Computed values

Compound & Symmetry & Case & Theory & Remark & Result \\
\hline
reaction CH3NC(CH3)NCH2* + O* → CH3NC(CH3)NCH* + OH* on the Cu(111) surface & - & - & optB88-vdW//rev-vdW-DF2 & the same calculation in rev-vdW-DF2 missed its lab check & activation energy Ea (reference: reactants adsorbed separately) 0.82 eV \\
H_i near the interfaces of HfO2 with a SiO2 interlayer on Si(110) & - & 3.4 Å into the Si from interface 1, the upper (110) face of Si against SiO2, bonded to 2 Si at charge +1, bonded to 1 Si at charge -1 & HSE06 & one site in one model; shallow levels aren't counted; its depth differs with its charge & charge state of lowest formation energy with EF at the silicon valence band edge 1 e; charge state of lowest formation energy at the Si conduction band minimum -1 e \\
surface-hydroxylated m-ZrO2(-111) (4.5 OH_br/nm²) & - & surface O atom (bonded to H and Zr, and to Si of the adsorbate; 0.2 Å above the adsorbate-free surface's top heavy atom) beside intact adsorbed SiH2Cl2, surface coverage 0.75 nm⁻² & r2SCAN ΔSCF on r2SCAN+rVV10 geometries & its lab check passed, but had no case like this; at best metastable, as a reacted form is lower; a bond of the surface opens & O 1s BE (vs. E_vac of the adsorbate-free surface, one-point calibration to experiment) 536.96 eV; binding energy offset of the oxygen 1s photoemission peak from the substrate's own peak 2.30 eV; initial-state part of BE(O 1s) − BE(substrate O 1s) 0.98 eV; final-state contribution to the O 1s core-level shift relative to the substrate peak 1.32 eV \\
intermediate in the aqueous cleavage of the Si-H bond of Si(SiH3)F2-H (a cluster model of silicon) by HF with H3O⁺ & - & 3 further explicit waters, etchant at 1 mol/L, its parts already together, associative path; at this point: adduct & B3LYP-D4/C-PCM & - & Si-H bond distance (bond to the leaving group) 1.477 angstrom \\
wurtzite beryllium oxide & - & H_i defect, spin state with total moment 0 μB for defect charge +1 and 1 μB for defect charge 0, metastable form of the defect at charge 0 & r²SCAN & one charge is never the lowest (negative U); such barriers missed their lab check, and real ones can be far lower & classical barrier for hole capture at charge state 0 (configuration-coordinate diagram) 0.86 eV \\
HfZrO4 & Pc & C on O's site next to La on Hf's site, polar orthorhombic phase, Hf and Zr in alternate (001) planes, charge 0, spin 1/2, on the O site with 2 Hf and 2 Zr at a mean 2.19 Å, about C1 symmetry, nucleus: Zr with 6 O at 2.05 to 2.18 Å and 1 C at 2.59 Å, 2.59 Å from the atom with the most spin & r2SCAN on HSE06 geometries & this charge is never the stable one & e²qQ/h (⁹¹Zr) -27.0 MHz; N↑ − N↓ in the atom's Voronoi cell 0.075 electrons \\
3C-silicon carbide & F-43m & Ni_Si defect, 3C polytype, charge +1, spin 1/2, about C3v symmetry, nucleus: Si with 4 C at 1.87 to 1.89 Å, 3.13 Å from the atom with the most spin, mean of 3 alike & HSE06 & - & N↑ − N↓ in the atom's Voronoi cell 0.012 electrons; net s-electron spin within the atom's projector augmented-wave sphere 0.002 electrons; p-projected spin magnetization within the atom's PAW sphere 0.005 electrons; d-orbital spin population in the atom's PAW sphere 0.002 electrons \\
P migration at Ru(10-11) (toward the bulk) & - & 1.5 P per nm², inward diffusion, most stable site on the surface to most stable site at 2.15–4.3 Å depth & BEEF-vdW + harmonic transition-state theory on rescaled rev-vdW-DF2 geometries and vibrations & not checked against measurements; the saddle leads to a state with a displaced host atom & common logarithm of the first-order rate constant (s⁻¹) at 200 °C -45.3; common logarithm of the first-order rate constant (s⁻¹) at 300 °C -35.3; common logarithm of the first-order rate constant (s⁻¹) at 400 °C -28.2 \\